Calculated properties

tetragonal LaFe2Ge2 (I4/mmm)
functional: r2SCAN meta-GGA
largest atom-resolved magnetic moment: 2.86 μ_B
magnetisation μ_0M: 0.69 T
abs((N_↑ − N_↓)/(N_↑ + N_↓)) at E_F: 41 %
E(lowest non-FM order) − E(FM): 12 meV per magnetic atom